At the DFT (r2SCAN) level, HgZnF6 (P-1) shows a N(EF) with SOC of 0.17 per eV per atom.

At the r2SCAN+rVV10 level, KGaGeTe3 (No. 63) shows a magnitude of CQ(Ga) of 20.3 MHz, a frequency of the uppermost Ga NQR line of 10.4 MHz, a zz component of the Ge electric-field-gradient tensor in its principal axis system of 1.43 ×10²¹ V/m², an electric field gradient asymmetry η at the germanium nucleus of 0.39, a magnitude of CQ(Ge) of 6.80 MHz and a frequency of the uppermost Ge NQR line of 1.12 MHz.

According to DFT (r2SCAN), Ca2Pt3Al9 (No. 15) has a plasma energy of 3.08 eV, an rms band velocity at the Fermi level of 6.28 ×10⁵ m/s, a λ × ρ0 of 34.6 ×10⁻¹⁶ Ω m², a minimum unscreened plasma frequency of 1.96 eV, a maximum plasma energy ħω_p of 3.51 eV and a ρλ product along the best axis of 26.7 ×10⁻¹⁶ Ω m².

According to DFT (r2SCAN), Li3Nd2(BO3)3 (No. 14) has an n-type DOS effective mass of 6.5 m_0, an effective density of states at the conduction band edge at 300 K of 4.1e+20 per cm³, an energy separation to the next conduction band of 0.00 eV, a hole effective mass mh* of 2.2 m_0, an effective hole mass for density of states calculations of 5.2 m_0 and an effective density of states in the valence band at 300 K of 2.9e+20 per cm³.

At the DFT (r2SCAN) level, Ca2Rh3Ga (No. 166) shows a ratio of absorption cross-section to particle volume for a small sphere suspended in water at wavelengths of 400 to 700 nm of 20 μm²/μm³ and a ratio of absorption cross-section to particle volume for a small sphere suspended in water at wavelengths of 700 to 1350 nm of 4.9 μm²/μm³.

At the DFT (r2SCAN) level, LuCuOS (P4/nmm) shows an effective mass of electrons of 0.32 m_0.

According to r2SCAN+rVV10, C16H24Br4N2Zn (P1) has a nearest-neighbour bond length d(N–H) of 1.03 Å, a nearest-neighbour bond length d(H–C) of 1.08 Å, a nearest-neighbour bond length d(N–C) of 1.35 Å, a C–C nearest-neighbor distance of 1.38 Å, a nearest-neighbour bond length d(H–Br) of 2.30 Å and a nearest-neighbour bond length d(Zn–Br) of 2.39 Å.

At the DFT (r2SCAN) level, wurtzite MgS (No. 186) shows an E_f of -1.7 eV/atom. In experiments on MgS (niningerite, Fm-3m), the formation enthalpy is -348 kJ/mol (298.15 K).

According to r2SCAN+U+rVV10, NpTiI6 (No. 162) has an effective mass of electrons of 3.80 m_0.

At the r2SCAN+U level, Na2Ni2TeO6 (No. 12) shows an effective mass of electrons of 0.49 m_0.

According to r2SCAN+U, MgTiSn(PO4)3 (No. 161) has a mean Bader charge on magnesium atoms of 1.80 e, a mean Bader charge on titanium atoms of 2.16 e, a mean Bader charge on tin atoms of 2.75 e, a mean Bader charge on phosphorus atoms of 3.91 e and a mean Bader charge on oxygen atoms of -1.54 e.

At the DFT (r2SCAN) level, Ni2PdSi (No. 63) shows a PDOS(EF) of nickel 3d orbitals per eV per atom of Ni of 0.61, a PDOS(EF) of palladium 4d orbitals per eV per atom of Pd of 0.24 and a PDOS(EF) of silicon 3p orbitals per eV per atom of Si of 0.29.